First-principles data

With PBEsol, we obtain for Nb substituting for Pt (Nb_Pt) (11-fold site) in trigonal Pt2Ge [P31m, no. 157] (1 of 18 replaced) a substitution energy of 0.13 eV.

Calculations on Ti substituting for Mn (Ti_Mn) in hexagonal Y166 (YMn6Sn6) [P6/mmm, no. 191] (1 of 18 replaced) with r²SCAN+rVV10 (remark: doubtful: it includes the strain energy of another functional's geometry) yield a substitution energy of -0.71 eV.